Within HSE06 (relaxed in HSE06) + transition-state theory with r2SCAN prefactors, oxygen vacancy in amorphous mixed In–Ga oxide, metal ratio In:Ga = 1:5 (180-atom supercell, sample 2) (remark: a learned potential made the glass; not checked against measurements) is found to have a defect diffusivity at 100 °C in charge state +2, as log10(D in cm²/s) of -22.8, a defect diffusivity at 200 °C in charge state +2, as log10(D in cm²/s) of -18.4, a defect diffusivity at 300 °C in charge state +2, as log10(D in cm²/s) of -15.6 and a defect diffusivity at 400 °C in charge state +2, as log10(D in cm²/s) of -13.6.
V_O in low-density a-InGaZnO$_{4}$ (5.53 g/cm³) (168-atom supercell, sample 1) was studied in HISS + transition-state theory with r2SCAN prefactors (remark: a learned potential made the glass; not checked against measurements), where its defect diffusivity at 100 °C in charge state +2, as log10(D in cm²/s) equals -22.8, its defect diffusivity at 200 °C in charge state +2, as log10(D in cm²/s) equals -18.3, its defect diffusivity at 300 °C in charge state +2, as log10(D in cm²/s) equals -15.4 and its defect diffusivity at 400 °C in charge state +2, as log10(D in cm²/s) equals -13.4.
Within DD-PBE0 + transition-state theory with r2SCAN prefactors, oxygen vacancy in amorphous mixed In–Zn oxide, metal ratio In:Zn = 1:1 (162-atom supercell, sample 1) (remark: a learned potential made the glass; not checked against measurements; corrected for the glass's own relaxation) is found to have a log D (base 10, D in cm²/s) at 100 °C with E$_{F}$ pinned at the CBM and trapping in the 0 charge state of -16.4, a log D (base 10, D in cm²/s) at 200 °C with E$_{F}$ pinned at the CBM and trapping in the 0 charge state of -13.3, a log D (base 10, D in cm²/s) at 300 °C with E$_{F}$ pinned at the CBM and trapping in the 0 charge state of -11.3 and a log D (base 10, D in cm²/s) at 400 °C with E$_{F}$ pinned at the CBM and trapping in the 0 charge state of -9.9.
Within DD-PBE0 + transition-state theory with r2SCAN prefactors, oxygen vacancy in amorphous mixed In–Zn oxide, metal ratio In:Zn = 1:5 (150-atom supercell, sample 5) (remark: a learned potential made the glass; not checked against measurements; the highest saddle's energy is only estimated) is found to have a defect diffusivity at 100 °C in charge state +2, as log10(D in cm²/s) of -18.8, a defect diffusivity at 200 °C in charge state +2, as log10(D in cm²/s) of -14.8, a defect diffusivity at 300 °C in charge state +2, as log10(D in cm²/s) of -12.3 and a defect diffusivity at 400 °C in charge state +2, as log10(D in cm²/s) of -10.6.
hydrogen interstitial (H_i) in a-In-Ga-Zn-O with In:Ga:Zn = 2:1:1 (171-atom supercell, sample 7) was studied in r2SCAN + transition-state theory (remark: a learned potential made the glass; the activation energy is too high, to judge by measurements), where its defect diffusivity at 100 °C in charge state +1, as log10(D in cm²/s) equals -16.3, its defect diffusivity at 200 °C in charge state +1, as log10(D in cm²/s) equals -13.0, its defect diffusivity at 300 °C in charge state +1, as log10(D in cm²/s) equals -10.9 and its defect diffusivity at 400 °C in charge state +1, as log10(D in cm²/s) equals -9.4.
Within DD-PBE0 + transition-state theory with r2SCAN prefactors, an O vacancy in amorphous Ga-Zn oxide (Ga:Zn = 1:1) (162-atom sample no. 7) (remark: a learned potential made the glass; not checked against measurements) is found to have a defect diffusivity at 100 °C in charge state +2, as log10(D in cm²/s) of -25.7, a defect diffusivity at 200 °C in charge state +2, as log10(D in cm²/s) of -20.4, a defect diffusivity at 300 °C in charge state +2, as log10(D in cm²/s) of -16.9 and a defect diffusivity at 400 °C in charge state +2, as log10(D in cm²/s) of -14.5.
O-site vacancy in amorphous quaternary In–Ga–Zn–O, In:Ga:Zn = 4:1:1 (sample-averaged value) was studied in DD-PBE0 + transition-state theory with r2SCAN prefactors (remark: a learned potential made the glass; not checked against measurements), where its defect diffusivity at 100 °C in charge state +2, as log10(D in cm²/s) equals -19.7, its defect diffusivity at 200 °C in charge state +2, as log10(D in cm²/s) equals -15.8, its defect diffusivity at 300 °C in charge state +2, as log10(D in cm²/s) equals -13.2 and its defect diffusivity at 400 °C in charge state +2, as log10(D in cm²/s) equals -11.5.
Within r2SCAN + transition-state theory, oxygen vacancy in amorphous mixed In–Ga oxide, metal ratio In:Ga = 1:2 (180-atom supercell, sample 2) (remark: a learned potential made the glass; not checked against measurements; corrected for the glass's own relaxation) is found to have a defect diffusivity at 100 °C in charge state +2, as log10(D in cm²/s) of -20.1, a defect diffusivity at 200 °C in charge state +2, as log10(D in cm²/s) of -16.1, a defect diffusivity at 300 °C in charge state +2, as log10(D in cm²/s) of -13.5 and a defect diffusivity at 400 °C in charge state +2, as log10(D in cm²/s) of -11.7.
oxygen vacancy in amorphous mixed In–Zn oxide, metal ratio In:Zn = 1:2 (156-atom supercell, sample 2) was studied in HSE06 + transition-state theory with r2SCAN prefactors (remark: a learned potential made the glass; not checked against measurements; corrected for the glass's own relaxation), where its log D (base 10, D in cm²/s) at 300 °C with E$_{F}$ pinned at the CBM and trapping in the 0 charge state equals -10.5 and its log D (base 10, D in cm²/s) at 400 °C with E$_{F}$ pinned at the CBM and trapping in the 0 charge state equals -9.1.
H_i in a-In-Zn-O (In:Zn = 2:1) (168-atom supercell, sample 5) was studied in DD-PBE0 + transition-state theory with r2SCAN prefactors (remark: a learned potential made the glass; the activation energy is too high, to judge by measurements), where its defect diffusivity at 100 °C in charge state +1, as log10(D in cm²/s) equals -19.4, its defect diffusivity at 200 °C in charge state +1, as log10(D in cm²/s) equals -15.5, its defect diffusivity at 300 °C in charge state +1, as log10(D in cm²/s) equals -13.0 and its defect diffusivity at 400 °C in charge state +1, as log10(D in cm²/s) equals -11.2.
oxygen vacancy in amorphous mixed Ga–Zn oxide, metal ratio Ga:Zn = 2:1 (168-atom supercell, sample 6) was studied in HSE06 + transition-state theory with r2SCAN prefactors (remark: a learned potential made the glass; not checked against measurements), where its defect diffusivity at 100 °C in charge state +2, as log10(D in cm²/s) equals -16.8, its defect diffusivity at 200 °C in charge state +2, as log10(D in cm²/s) equals -13.6, its defect diffusivity at 300 °C in charge state +2, as log10(D in cm²/s) equals -11.5 and its defect diffusivity at 400 °C in charge state +2, as log10(D in cm²/s) equals -10.0.
Within HSE06 (relaxed in HSE06) + transition-state theory with r2SCAN prefactors, an O vacancy in amorphous In-Ga-Zn oxide (In:Ga:Zn = 3:2:1) (174-atom sample no. 7) (remark: a learned potential made the glass; not checked against measurements) is found to have a log D (base 10, D in cm²/s) at 100 °C with E$_{F}$ pinned at the CBM and trapping in the 0 charge state of -16.1, a log D (base 10, D in cm²/s) at 200 °C with E$_{F}$ pinned at the CBM and trapping in the 0 charge state of -13.1, a log D (base 10, D in cm²/s) at 300 °C with E$_{F}$ pinned at the CBM and trapping in the 0 charge state of -11.1 and a log D (base 10, D in cm²/s) at 400 °C with E$_{F}$ pinned at the CBM and trapping in the 0 charge state of -9.8.
interstitial H in amorphous Ga2O3 (180-atom sample no. 1) was studied in r2SCAN + transition-state theory (remark: a learned potential made the glass; the activation energy is too high, to judge by measurements), where its defect diffusivity at 100 °C in charge state +1, as log10(D in cm²/s) equals -18.4, its defect diffusivity at 200 °C in charge state +1, as log10(D in cm²/s) equals -14.6, its defect diffusivity at 300 °C in charge state +1, as log10(D in cm²/s) equals -12.2 and its defect diffusivity at 400 °C in charge state +1, as log10(D in cm²/s) equals -10.5.
Within HSE06 (relaxed in HSE06) + transition-state theory with r2SCAN prefactors, oxygen vacancy in amorphous mixed In–Zn oxide, metal ratio In:Zn = 5:1 (sample-averaged value) (remark: a learned potential made the glass; not checked against measurements) is found to have a log D (base 10, D in cm²/s) at 100 °C with E$_{F}$ pinned at the CBM and trapping in the 0 charge state of -17.1, a log D (base 10, D in cm²/s) at 200 °C with E$_{F}$ pinned at the CBM and trapping in the 0 charge state of -13.8, a log D (base 10, D in cm²/s) at 300 °C with E$_{F}$ pinned at the CBM and trapping in the 0 charge state of -11.6 and a log D (base 10, D in cm²/s) at 400 °C with E$_{F}$ pinned at the CBM and trapping in the 0 charge state of -10.1.
Within HSE06 (relaxed in HSE06) + transition-state theory with r2SCAN prefactors, oxygen vacancy in amorphous mixed In–Ga oxide, metal ratio In:Ga = 2:1 (sample-averaged value) (remark: a learned potential made the glass; not checked against measurements) is found to have a defect diffusivity at 100 °C in charge state +2, as log10(D in cm²/s) of -18.7, a defect diffusivity at 200 °C in charge state +2, as log10(D in cm²/s) of -15.0, a defect diffusivity at 300 °C in charge state +2, as log10(D in cm²/s) of -12.5 and a defect diffusivity at 400 °C in charge state +2, as log10(D in cm²/s) of -10.8.
an O vacancy in amorphous In-Ga oxide (In:Ga = 3:1) (180-atom sample no. 2) was studied in r2SCAN + transition-state theory (remark: a learned potential made the glass; not checked against measurements), where its defect diffusivity at 100 °C in charge state +2, as log10(D in cm²/s) equals -21.5, its defect diffusivity at 200 °C in charge state +2, as log10(D in cm²/s) equals -17.3, its defect diffusivity at 300 °C in charge state +2, as log10(D in cm²/s) equals -14.6 and its defect diffusivity at 400 °C in charge state +2, as log10(D in cm²/s) equals -12.6.
Within DD-PBE0 + transition-state theory with r2SCAN prefactors, interstitial H in amorphous Ga-Zn oxide (Ga:Zn = 5:1) (174-atom sample no. 4) (remark: a learned potential made the glass; the activation energy is too high, to judge by measurements) is found to have a log D (base 10, D in cm²/s) at 100 °C with E$_{F}$ pinned at the CBM and trapping in the -1 charge state of -28.5, a log D (base 10, D in cm²/s) at 200 °C with E$_{F}$ pinned at the CBM and trapping in the -1 charge state of -22.7, a log D (base 10, D in cm²/s) at 300 °C with E$_{F}$ pinned at the CBM and trapping in the -1 charge state of -18.9 and a log D (base 10, D in cm²/s) at 400 °C with E$_{F}$ pinned at the CBM and trapping in the -1 charge state of -16.2.
oxygen vacancy in amorphous mixed Ga–Zn oxide, metal ratio Ga:Zn = 1:5 (150-atom supercell, sample 3) was studied in r2SCAN + transition-state theory (remark: a learned potential made the glass; not checked against measurements), where its defect diffusivity at 100 °C in charge state +2, as log10(D in cm²/s) equals -24.6, its defect diffusivity at 200 °C in charge state +2, as log10(D in cm²/s) equals -19.8, its defect diffusivity at 300 °C in charge state +2, as log10(D in cm²/s) equals -16.7 and its defect diffusivity at 400 °C in charge state +2, as log10(D in cm²/s) equals -14.5.
hydrogen interstitial (H_i) in a-In-Ga-Zn-O with In:Ga:Zn = 2:1:3 (162-atom supercell, sample 1) was studied in r2SCAN + transition-state theory (remark: a learned potential made the glass; the activation energy is too high, to judge by measurements), where its defect diffusivity at 100 °C in charge state +1, as log10(D in cm²/s) equals -19.9, its defect diffusivity at 200 °C in charge state +1, as log10(D in cm²/s) equals -16.1, its defect diffusivity at 300 °C in charge state +1, as log10(D in cm²/s) equals -13.5 and its defect diffusivity at 400 °C in charge state +1, as log10(D in cm²/s) equals -11.8.
hydrogen interstitial (H_i) in a-In-Ga-Zn-O with In:Ga:Zn = 3:1:1 (sample-averaged value) was studied in HISS + transition-state theory with r2SCAN prefactors (remark: a learned potential made the glass; the activation energy is too high, to judge by measurements), where its log D (base 10, D in cm²/s) at 100 °C with E$_{F}$ pinned at the CBM and trapping in the -1 charge state equals -19.3, its log D (base 10, D in cm²/s) at 200 °C with E$_{F}$ pinned at the CBM and trapping in the -1 charge state equals -15.4, its log D (base 10, D in cm²/s) at 300 °C with E$_{F}$ pinned at the CBM and trapping in the -1 charge state equals -12.9 and its log D (base 10, D in cm²/s) at 400 °C with E$_{F}$ pinned at the CBM and trapping in the -1 charge state equals -11.2.
O-site vacancy in amorphous quaternary In–Ga–Zn–O, In:Ga:Zn = 3:1:2 (168-atom supercell, sample 3) was studied in HSE06 + transition-state theory with r2SCAN prefactors (remark: a learned potential made the glass; not checked against measurements; corrected for the glass's own relaxation), where its defect diffusivity at 100 °C in charge state +2, as log10(D in cm²/s) equals -20.4, its defect diffusivity at 200 °C in charge state +2, as log10(D in cm²/s) equals -16.3, its defect diffusivity at 300 °C in charge state +2, as log10(D in cm²/s) equals -13.7 and its defect diffusivity at 400 °C in charge state +2, as log10(D in cm²/s) equals -11.8.
Within DD-PBE0 + transition-state theory with r2SCAN prefactors, H_i in a-Ga-Zn-O (Ga:Zn = 1:2) (156-atom supercell, sample 7) (remark: a learned potential made the glass; the activation energy is too high, to judge by measurements) is found to have a log D (base 10, D in cm²/s) at 100 °C with E$_{F}$ pinned at the CBM and trapping in the -1 charge state of -22.6, a log D (base 10, D in cm²/s) at 200 °C with E$_{F}$ pinned at the CBM and trapping in the -1 charge state of -18.1, a log D (base 10, D in cm²/s) at 300 °C with E$_{F}$ pinned at the CBM and trapping in the -1 charge state of -15.3 and a log D (base 10, D in cm²/s) at 400 °C with E$_{F}$ pinned at the CBM and trapping in the -1 charge state of -13.2.
Within HSE06 (relaxed in HSE06) + transition-state theory with r2SCAN prefactors, an O vacancy in amorphous In-Ga-Zn oxide (In:Ga:Zn = 5:1:6) (162-atom sample no. 6) (remark: a learned potential made the glass; not checked against measurements) is found to have a log D (base 10, D in cm²/s) at 100 °C with E$_{F}$ pinned at the CBM and trapping in the 0 charge state of -13.2, a log D (base 10, D in cm²/s) at 200 °C with E$_{F}$ pinned at the CBM and trapping in the 0 charge state of -10.7, a log D (base 10, D in cm²/s) at 300 °C with E$_{F}$ pinned at the CBM and trapping in the 0 charge state of -9.2 and a log D (base 10, D in cm²/s) at 400 °C with E$_{F}$ pinned at the CBM and trapping in the 0 charge state of -8.1.
oxygen vacancy in amorphous mixed In–Zn oxide, metal ratio In:Zn = 1:3 (153-atom supercell, sample 5) was studied in HSE06 (relaxed in HSE06) + transition-state theory with r2SCAN prefactors (remark: a learned potential made the glass; not checked against measurements), where its log D (base 10, D in cm²/s) at 100 °C with E$_{F}$ pinned at the CBM and trapping in the 0 charge state equals -16.3, its log D (base 10, D in cm²/s) at 200 °C with E$_{F}$ pinned at the CBM and trapping in the 0 charge state equals -12.9, its log D (base 10, D in cm²/s) at 300 °C with E$_{F}$ pinned at the CBM and trapping in the 0 charge state equals -10.7 and its log D (base 10, D in cm²/s) at 400 °C with E$_{F}$ pinned at the CBM and trapping in the 0 charge state equals -9.2.
Within HSE06 (relaxed in HSE06) + transition-state theory with r2SCAN prefactors, O-site vacancy in amorphous quaternary In–Ga–Zn–O, In:Ga:Zn = 2:3:1 (174-atom supercell, sample 2) (remark: a learned potential made the glass; not checked against measurements; corrected for the glass's own relaxation) is found to have a log D (base 10, D in cm²/s) at 100 °C with E$_{F}$ pinned at the CBM and trapping in the 0 charge state of -26.5, a log D (base 10, D in cm²/s) at 200 °C with E$_{F}$ pinned at the CBM and trapping in the 0 charge state of -21.1, a log D (base 10, D in cm²/s) at 300 °C with E$_{F}$ pinned at the CBM and trapping in the 0 charge state of -17.6 and a log D (base 10, D in cm²/s) at 400 °C with E$_{F}$ pinned at the CBM and trapping in the 0 charge state of -15.2.
Within HSE06 (relaxed in HSE06) + transition-state theory with r2SCAN prefactors, oxygen vacancy in amorphous mixed In–Ga oxide, metal ratio In:Ga = 1:1 (180-atom supercell, sample 6) (remark: a learned potential made the glass; not checked against measurements) is found to have a defect diffusivity at 100 °C in charge state +2, as log10(D in cm²/s) of -19.6, a defect diffusivity at 200 °C in charge state +2, as log10(D in cm²/s) of -15.5, a defect diffusivity at 300 °C in charge state +2, as log10(D in cm²/s) of -12.9 and a defect diffusivity at 400 °C in charge state +2, as log10(D in cm²/s) of -11.0.
Within HISS + transition-state theory with r2SCAN prefactors, hydrogen interstitial (H_i) in a-In-Ga-Zn-O with In:Ga:Zn = 4:2:3 (sample-averaged value) (remark: a learned potential made the glass; the activation energy is too high, to judge by measurements) is found to have a log D (base 10, D in cm²/s) at 100 °C with E$_{F}$ pinned at the CBM and trapping in the -1 charge state of -21.0, a log D (base 10, D in cm²/s) at 200 °C with E$_{F}$ pinned at the CBM and trapping in the -1 charge state of -16.7, a log D (base 10, D in cm²/s) at 300 °C with E$_{F}$ pinned at the CBM and trapping in the -1 charge state of -13.9 and a log D (base 10, D in cm²/s) at 400 °C with E$_{F}$ pinned at the CBM and trapping in the -1 charge state of -12.0.
Within DD-PBE0 + transition-state theory with r2SCAN prefactors, O-site vacancy in amorphous quaternary In–Ga–Zn–O, In:Ga:Zn = 1:2:1 (sample-averaged value) (remark: a learned potential made the glass; not checked against measurements) is found to have a defect diffusivity at 100 °C in charge state +2, as log10(D in cm²/s) of -22.5, a defect diffusivity at 200 °C in charge state +2, as log10(D in cm²/s) of -18.1, a defect diffusivity at 300 °C in charge state +2, as log10(D in cm²/s) of -15.2 and a defect diffusivity at 400 °C in charge state +2, as log10(D in cm²/s) of -13.1.
Within HSE06 (relaxed in HSE06) + transition-state theory with r2SCAN prefactors, an O vacancy in amorphous In-Ga-Zn oxide (In:Ga:Zn = 1:4:1) (174-atom sample no. 8) (remark: a learned potential made the glass; not checked against measurements) is found to have a log D (base 10, D in cm²/s) at 100 °C with E$_{F}$ pinned at the CBM and trapping in the 0 charge state of -21.6, a log D (base 10, D in cm²/s) at 200 °C with E$_{F}$ pinned at the CBM and trapping in the 0 charge state of -17.1, a log D (base 10, D in cm²/s) at 300 °C with E$_{F}$ pinned at the CBM and trapping in the 0 charge state of -14.2 and a log D (base 10, D in cm²/s) at 400 °C with E$_{F}$ pinned at the CBM and trapping in the 0 charge state of -12.0.
Within HSE06 + transition-state theory with r2SCAN prefactors, hydrogen interstitial (H_i) in a-In-Ga-Zn-O with In:Ga:Zn = 5:1:3 (168-atom supercell, sample 2) (remark: a learned potential made the glass; the activation energy is too high, to judge by measurements) is found to have a defect diffusivity at 100 °C in charge state +1, as log10(D in cm²/s) of -22.2, a defect diffusivity at 200 °C in charge state +1, as log10(D in cm²/s) of -17.5, a defect diffusivity at 300 °C in charge state +1, as log10(D in cm²/s) of -14.5 and a defect diffusivity at 400 °C in charge state +1, as log10(D in cm²/s) of -12.4.
hydrogen interstitial (H_i) in a-In-Ga-Zn-O with In:Ga:Zn = 10:1:1 (177-atom supercell, sample 4) was studied in HSE06 + transition-state theory with r2SCAN prefactors (remark: a learned potential made the glass; the activation energy is too high, to judge by measurements), where its defect diffusivity at 100 °C in charge state +1, as log10(D in cm²/s) equals -21.5, its defect diffusivity at 200 °C in charge state +1, as log10(D in cm²/s) equals -17.5, its defect diffusivity at 300 °C in charge state +1, as log10(D in cm²/s) equals -14.8 and its defect diffusivity at 400 °C in charge state +1, as log10(D in cm²/s) equals -12.9.
Within r2SCAN + transition-state theory, interstitial H in amorphous In-Ga-Zn oxide (In:Ga:Zn = 1:3:2) (168-atom sample no. 7) (remark: a learned potential made the glass; the activation energy is too high, to judge by measurements) is found to have a log D (base 10, D in cm²/s) at 100 °C with E$_{F}$ pinned at the CBM and trapping in the -1 charge state of -16.0, a log D (base 10, D in cm²/s) at 200 °C with E$_{F}$ pinned at the CBM and trapping in the -1 charge state of -13.0, a log D (base 10, D in cm²/s) at 300 °C with E$_{F}$ pinned at the CBM and trapping in the -1 charge state of -11.0 and a log D (base 10, D in cm²/s) at 400 °C with E$_{F}$ pinned at the CBM and trapping in the -1 charge state of -9.7.